First-principles data

| Formula | Space group | System | Theory | Result |
|---|---|---|---|---|
| Ru5NiAl6 | P4/mmm | Mn substituting for Ru (site 3 of 3), 1 in 20 | DFT-r2SCAN | density of states within about 0.4 eV of the Fermi energy 0.560 states/eV per atom; near-E$_F$ spin polarization -2.28 %; total magnetic moment per cell 3.517 μ_B; largest atomic spin magnetic moment 3.377 μ_B |
| Hf$_2$Ti$_3$CN$_4$ | No. 107 | O atom occupying a N lattice site ($\mathrm{O_{N}}$) (site 2 of 4), 1/20 substitution | DFT-PBEsol | density of states within about 0.4 eV of the Fermi energy 0.362 states/eV per atom |
| Ta2ReS5Se | Cm | - | HSE06+D3(BJ) | density of states within about 0.4 eV of the Fermi energy 0.319 states/eV per atom |
| Ba$_3$ZrTa$_2$O$_9$ | No. 123 | Cl atom occupying an O lattice site ($\mathrm{Cl_{O}}$) (site 2 of 4), 1/18 substitution | DFT-PBEsol | density of states within about 0.4 eV of the Fermi energy 0.216 states/eV per atom |
| Mg$_2$Cu$_3$P | No. 194 | - | DFT (LDA) | density of states within about 0.4 eV of the Fermi energy 0.234 states/eV per atom |
| Ag$_4$Zn | No. 12 | Cd atom occupying an Ag lattice site ($\mathrm{Cd_{Ag}}$), 1/24 substitution | DFT-r2SCAN | density of states within about 0.4 eV of the Fermi energy 0.264 states/eV per atom |
| CoPd2GeSb7 | P1 | - | DFT-PBEsol | density of states within about 0.4 eV of the Fermi energy 0.411 states/eV per atom |
| S7SeV2W2 | P1, No. 1 | Sb atom occupying a vanadium lattice site (site 1 of 2), 1/4 substitution | HSE06+D3(BJ) | density of states within about 0.4 eV of the Fermi energy 0.039 states/eV per atom; near-E$_F$ spin polarization -33.99 %; total magnetic moment per cell 3.959 μ_B; largest atomic spin magnetic moment 1.298 μ_B |